We ran r2SCAN+rVV10 on trimethylaluminium adsorbed on a full inhibitor layer of butanethiol (bound by BuSH → C4H9* + S* + ½ H2; 2.7 per nm²), less one molecule per cell, on bare W(110) slab (1.48 nm² cell) and found that its shortest distance from the molecule's Al to the surface's W is 2.69 Å, its height of the precursor's Al above the undisturbed layer's top heavy atom is -2.2 Å and its net Bader charge of the adsorbed molecule is -0.04 e.

We ran HSE06 on r2SCAN geometries on a Ga atom (neighbours O at 1.82, 1.89, 1.94 and 2.19 Å; H at 1.68 Å; nearest metal Zn at 3.03 Å; 1.68 Å from the defect) at an O vacancy holding one H (charge -1; as H on metal; the missing O was bonded to 2 In and 1 Ga; nearest metals Ga at 1.7 Å, In at 2.1 Å, Zn at 2.7 Å, In at 3.4 Å and Zn at 3.5 Å) in amorphous In-Ga-Zn oxide (In:Ga:Zn = 4:2:3) (remark: such values missed their lab check; a learned potential made the glass; it may ionize in a larger cell; metals trap two of the electrons, and in HSE06 such forms are almost never as stable as charge +1; includes a lasting rearrangement of the glass) and found that its quadrupole coupling C_Q of ⁷¹Ga is -16.7 MHz and its field-gradient asymmetry η is 0.60.

We ran rev-vdW-DF2 on Sn_Hf in free-standing monolayer 1T-HfS$_{2}$ (remark: such values missed their lab check) and found that its transition level above valence band (-1/-2) is 1.45 eV, its transition level below conduction band (-1/-2) is -0.23 eV and its transition level relative to the vacuum level (-1/-2) is -5.07 eV.

When a vacancy of Ga next to interstitial H in InGaZnO4 in P2/m (Ga and Zn ordered in rows, charge -2, atom: O with 1 H at 0.99 Å, 2 Zn at 2.01 Å and 1 Ga at 2.14 Å, 1.0 Å from the defect) is calculated with HSE06 ΔSCF on r2SCAN geometries (remark: such values missed their lab check), the core-level O 1s binding-energy shift (relative to the same site in the perfect crystal) is 0.67 eV and the core-level O 1s binding-energy shift (relative to the mean over O's sites in the perfect crystal) is 0.73 eV.

We ran r²SCAN on an oxygen vacancy in an W(110)/m-HfO$_{2}$(010)/W(110) electrode stack (7.0 Å from the electrode's outer plane at interface 2, in the monoclinic HfO2, at a site bonded to 3 Hf, 9.4×10¹³ per cm²) (remark: one site in one model; another charge is nearly as low) and found that its charge state at the electrode's Fermi level is 0.00 e, its number of Bader electrons that the electrode gains from the defect is 0.06 and its shortest distance across the vacancy, Hf-Hf is 3.26 Å.

When Sn on Hf's site next to interstitial N in monoclinic HfO2 in P21/c (charge +2, C1 symmetry) is calculated with RPBE at r2SCAN's lattice, the mean distance from N to 2 O neighbours (for the defect's N) is 1.378 Å.

We ran HSE06-D3(BJ)//r2SCAN+rVV10 on the etch step (*Si)3Si• + SF4(g) → (*Si)3SiF + SF3(g) (the dangling bond taking F from SF4) on H-terminated Si(111) (one H per surface Si atom) (1.15 nm² cell) (remark: not checked against measurements; a structure isn't fully relaxed) and found that its reaction energy (from the separated reactants to the separated products) is -1.64 eV.

We ran HISS on interstitial H near the interface of amorphous Al2O3 on β-Ga2O3(-201) (0.0 Å into the β-Ga2O3 from interface 2, bonded to 1 O at charge +1, bonded to 1 Ga at charge -1) (remark: one site in one model; its depth differs with its charge; the same calculation in HSE06 missed its lab check) and found that its transition level above valence band of β-Ga2O3 (+1/-1) is 4.72 eV.

We ran scalar-relativistic CCSD(T) on an isolated system of one neutral cobalt atom and one neutral ruthenium atom (lowest electronic state found, classical scattering by the repulsive part of the potential, by centre-of-mass energy) (remark: not checked against measurements; less sure, as one determinant describes the pair poorly) and found that its momentum-transfer cross section (at 100 eV) is 3.65 Å², its momentum-transfer cross section (at 300 eV) is 2.38 Å², its momentum-transfer cross section (at 1000 eV) is 1.37 Å² and its momentum-transfer cross section (at 3000 eV) is 0.741 Å².

We ran r2SCAN-D4//ωB97X-D3(BJ) on the gas-phase dissociative electron attachment e⁻ + ReBr4 → ReBr3⁻ + Br (remark: not checked against measurements) and found that its thermochemical threshold energy at 0 K is 0.59 eV.

We ran ωB97M-V/SMD//B3LYP-D4 on the aqueous cleavage of the Si-N bond of SiF3-N(SiH3)2 (a cluster model of silicon nitride) by F⁻ with NH4⁺ (3 further explicit waters, etchant at 1 mol/L, its parts already together, associative path) (remark: this method missed its lab check) and found that its electronic energy of the fourth transition state relative to the separated reactants (2 H transfers) is -66.4 kJ/mol, its electronic energy of the fourth intermediate relative to the separated reactants (adduct) is -114.0 kJ/mol, its electronic energy of the fifth transition state relative to the separated reactants (Si-N breaks) is -101.8 kJ/mol and its electronic energy of the product complex relative to the separated reactants is -120.6 kJ/mol.

We ran ωB97M-V//ωB97X-D3(BJ) on the gas-phase dissociative ionization e⁻ + GaMe3(NMe3) → GaMe2(NMe3)⁺ + CH3 + 2 e⁻ (remark: not checked against measurements) and found that its thermochemical threshold energy at 0 K is 8.06 eV.

When the second transition state in the aqueous cleavage of the Si-N bond of Si(NHSiH3)2(OH)-NHSiH3 (a cluster model of silicon nitride) by HF with HCl (3 further explicit waters, etchant at 1 mol/L, its parts already together, associative path; at this point: H transfer) is calculated with B3LYP-D4/C-PCM, the Si-N distance (bond to the leaving group) is 1.801 Å and the magnitude of the imaginary frequency is 866 cm-1.

When O2 adsorbed on GaN(0001), with OH on three in four of the top Ga atoms and H2O on the rest (coverage 0.95 per nm², intact) is calculated with r2SCAN+rVV10 (remark: the slab has an unscreened polarization field; the surface is metastable, as it has a lower form), the shortest nonbonded distance from adsorbate O to surface H is 2.38 Å and the largest change in O-O bond length on adsorption is 0.000 Å.

When a Si dangling bond (backed by two Si and one O) with added F near the interface of HfO2/SiO2 on Si(001) (model 2) (0.6 Å into the Si from interface 4, the lower (001) face of Si against SiO2) is calculated with r²SCAN (remark: one site in one model; the site was built around H, so may be tight; a lower structure may be missing; not checked against measurements), the passivation reaction energy (negative if exothermic) exchanging atoms with F2 molecules (Fermi level at mid-gap of Si) is -5.46 eV and the passivation reaction energy (negative if exothermic) from HF, releasing 1/2 H2 (Fermi level at mid-gap of Si) is -2.64 eV.

When Se on O's site in alpha-quartz SiO2 in P3221 (charge -1, spin 1/2, about C1 symmetry, nucleus: O with 2 Si at 1.60 to 1.62 Å, 4.09 Å from the atom with the most spin) is calculated with DD-PBE0 on HSE06 geometries (remark: this charge is never the stable one), the isotropic ¹⁷O hyperfine coupling a is -5.68 MHz, the axial ¹⁷O hyperfine coupling b (A∥ = a + 2b) is -0.54 MHz, the quadrupole coupling eQVzz/h of ¹⁷O is -5.12 MHz and the net spin on the atom (in its Voronoi cell) is 0.004 electrons.

We ran r2SCAN with HSE06 band edges on C on O's site in hexagonal La2O3 in P-3m1 (on the 1a site with 6 La + 6 O neighbours at a mean 2.94 Å) (remark: a further charge may be stable) and found that its highest stable charge is 6 e and its lowest stable charge is -2 e.

We ran r²SCAN on an O atom (bonded to 1 In and 2 Ga; 3.68 Å from the defect) at an O vacancy holding one H (charge -1; as H on metal; the missing O was bonded to 3 Ga; nearest metals Ga at 1.4 Å, Zn at 2.0 Å, Ga at 2.3 Å, Zn at 3.0 Å and Ga at 3.2 Å) in amorphous oxide with a metal composition of In:Ga:Zn = 1:2:1 (remark: not checked against measurements; a learned potential made the glass; metals trap two of the electrons, and in HSE06 such forms are almost never as stable as charge +1; without the cell's charged background, about 0.2 eV higher per unit of positive charge; with the core hole its sign may differ) and found that its initial-state O 1s binding-energy shift (relative to its element's mean in the defect-free film) is 0.18 eV and its initial-state O 1s binding-energy shift (relative to the same atom without the defect) is -0.06 eV.

When the reaction Ta(CH$_{3}$)$_{3}$Cl$_{2}$* + H* → Ta(CH$_{3}$)$_{2}$Cl$_{2}$* + CH$_{4}$* on Si-terminated TaSi$_{2}$(10-12) is calculated with RPBE//rev-vdW-DF2, the activation barrier from the separately adsorbed reactants is 0.67 eV.

We ran B2GP-PLYP-D3(BJ)//ωB97X-D3(BJ) on the Cl-loss channel forming RuClBr⁻ in DEA to gaseous RuCl2Br (remark: not checked against measurements) and found that its thermochemical threshold energy at 0 K is -0.21 eV.

When the F-loss channel forming Zr(NH$_{2}$)⁻ in DEA to gaseous ZrF(NH$_{2}$) is calculated with B2GP-PLYP-D3(BJ)//ωB97X-D3(BJ) (remark: not checked against measurements; a ground state's spin is unsure; spin-contaminated), the thermochemical threshold energy at 0 K is 6.28 eV.

We ran harmonic transition-state theory on rev-vdW-DF2 on O$_{2}$ dissociation (O$_{2}$* → 2 O*) on Ir(111) with 1.9 preadsorbed CH$_{2}$CHCH$_{2}$ per nm² (1.03 nm² cell) (remark: this method missed its lab check on clean surfaces' barriers; any barrier to entering the layer is left out) and found that its log10 of the reaction probability per collision from the gas (300 °C, if the layer doesn't block it) is 0.0.

We ran ωB97M-V//ωB97X-D3(BJ) on the gas-phase dissociation BCl2(OSiH3)⁻ → BCl(OSiH3)⁻ (rearranged) + Cl (remark: not checked against measurements; the ion is at best metastable) and found that its dissociation energy at 0 K is 2.51 eV.

We ran harmonic transition-state theory on rev-vdW-DF2 on the reaction tmm* + O* → CH2C(CH)CH2* + OH* on Ru(0001) (tmm: trimethylenemethane) (remark: this method missed its lab check on barriers) and found that its log10 of the forward rate constant in s⁻¹ (200 °C, per site at unit coverages) is -5.0, its log10 of the forward rate constant in s⁻¹ (300 °C, per site at unit coverages) is -1.8, its log10 of the forward rate constant in s⁻¹ (400 °C, per site at unit coverages) is 0.5 and its log10 of the backward rate constant in s⁻¹ (300 °C, per site at unit coverages) is 5.2.